Computed values

Compound & Symmetry & Method & Heat of formation [eV atom⁻¹] \\
\hline
CdHg$_{2}$SnTe$_{4}$ & I$\bar{4}$, tetragonal & rev-vdW-DF2 & -0.1 \\
Cd4STe3 & Pmn21 & SevenNet-l3i5 (machine-learned potential) & -0.5 \\
BaTiN2 & P4/nmm & WC & -1.4 \\
ordered PdS$_{0.5}$Se$_{0.5}$ & P$\bar{4}$m2, tetragonal & PET-OMAD-S (machine-learned potential) & -0.3 \\